crystal & space group & case & method & result \\
\hline
Pd$_{2}$InSn & Imma, no. 74 & Sn-119 Mossbauer data & DFT-r2SCAN & Sn IS vs. CaSnO$_{3}$ or SnO$_{2}$ 1.97 mm/s; Sn Mössbauer ΔE$_{Q}$ 0.95 mm/s; Sn-site V$_{zz}$ -11.3 ×10²¹ V/m²; quadrupole asymmetry parameter for tin 0.31 \\
MnTl$_{2}$SnPo$_{4}$ & I$\bar{4}$2m, no. 121 & Sn-119 Mossbauer data & r²SCAN+rVV10 & Sn IS vs. CaSnO$_{3}$ or SnO$_{2}$ 2.06 mm/s; Sn Mössbauer ΔE$_{Q}$ -0.10 mm/s; Sn-site V$_{zz}$ 1.22 ×10²¹ V/m²; quadrupole asymmetry parameter for tin 0.00 \\
Dy$_{2}$Ni$_{2}$Sn & P4/mbm, no. 127 & Sn-119 Mossbauer data & DFT-r2SCAN & Sn IS vs. CaSnO$_{3}$ or SnO$_{2}$ 1.74 mm/s; Sn Mössbauer ΔE$_{Q}$ -0.83 mm/s; Sn-site V$_{zz}$ 10.0 ×10²¹ V/m²; quadrupole asymmetry parameter for tin 0.00 \\
ordered BaGa$_{2}$Sn$_{0.5}$Ge$_{1.5}$ & P$\bar{4}$m2, no. 115 & Sn-119 Mossbauer data & DFT-r2SCAN & Sn IS vs. CaSnO$_{3}$ or SnO$_{2}$ 2.32 mm/s; Sn Mössbauer ΔE$_{Q}$ 1.44 mm/s; Sn-site V$_{zz}$ -17.3 ×10²¹ V/m²; quadrupole asymmetry parameter for tin 0.00 \\
rubidium hexahydroxostannate(IV) & R$\bar{3}$, no. 148 & Sn-119 Mossbauer data & DFT-r2SCAN & Sn IS vs. CaSnO$_{3}$ or SnO$_{2}$ 0.11 mm/s; Sn Mössbauer ΔE$_{Q}$ 0.25 mm/s; Sn-site V$_{zz}$ -3.01 ×10²¹ V/m²; quadrupole asymmetry parameter for tin 0.00 \\
Ti$_{10}$Sn$_{6}$Sb & P$\bar{3}$1m, no. 162 & Sn-119 Mossbauer data & DFT-r2SCAN & Sn IS vs. CaSnO$_{3}$ or SnO$_{2}$ 1.69 mm/s; Sn Mössbauer ΔE$_{Q}$ -0.92 mm/s; Sn-site V$_{zz}$ 10.4 ×10²¹ V/m²; quadrupole asymmetry parameter for tin 0.65 \\
Ce2Zn5Sn & Cmcm & 119Sn Mössbauer spectrum & DFT-r2SCAN & Sn IS vs. CaSnO$_{3}$ or SnO$_{2}$ 1.77 mm/s; Sn Mössbauer ΔE$_{Q}$ 0.69 mm/s; Sn-site V$_{zz}$ -8.25 ×10²¹ V/m²; quadrupole asymmetry parameter for tin 0.20 \\
SrIr$_{2}$GaSn & P4/nmm, no. 129 & Sn-119 Mossbauer data & DFT-r2SCAN & Sn IS vs. CaSnO$_{3}$ or SnO$_{2}$ 1.52 mm/s; Sn Mössbauer ΔE$_{Q}$ 0.41 mm/s; Sn-site V$_{zz}$ -4.94 ×10²¹ V/m²; quadrupole asymmetry parameter for tin 0.00 \\
Zr5Sn3 & P63/mcm & 119Sn Mössbauer spectrum & DFT-r2SCAN & Sn IS vs. CaSnO$_{3}$ or SnO$_{2}$ 1.67 mm/s; Sn Mössbauer ΔE$_{Q}$ -0.99 mm/s; Sn-site V$_{zz}$ 10.8 ×10²¹ V/m²; quadrupole asymmetry parameter for tin 0.83 \\
CsPtSn$_{2}$ & Cmcm, no. 63 & Sn-119 Mossbauer data & DFT-r2SCAN & Sn IS vs. CaSnO$_{3}$ or SnO$_{2}$ 2.19 mm/s; Sn Mössbauer ΔE$_{Q}$ 0.16 mm/s; Sn-site V$_{zz}$ -1.83 ×10²¹ V/m²; quadrupole asymmetry parameter for tin 0.42 \\
Y$_{12}$Ni$_{6}$Sn & Im$\bar{3}$, no. 204 & Sn-119 Mossbauer data & DFT-r2SCAN & Sn IS vs. CaSnO$_{3}$ or SnO$_{2}$ 1.66 mm/s; Sn Mössbauer ΔE$_{Q}$ 0.00 mm/s \\
CaGaSn2 & I4/mmm & 119Sn Mössbauer spectrum & DFT-r2SCAN & Sn IS vs. CaSnO$_{3}$ or SnO$_{2}$ 2.35 mm/s; Sn Mössbauer ΔE$_{Q}$ 0.81 mm/s; Sn-site V$_{zz}$ -9.73 ×10²¹ V/m²; quadrupole asymmetry parameter for tin 0.00 \\